CuCd2AlTe4 (I-42m) / r2SCAN meta-GGA / formation energy per atom: -0.48 eV atom⁻¹
α-Ta2C (P-3m1) / DFT (PBEsol) / formation energy per atom: -0.67 eV atom⁻¹; vs experiment: formation enthalpy = -213.4 kJ/mol, or -0.7372 eV/atom (hexagonal, 298 K)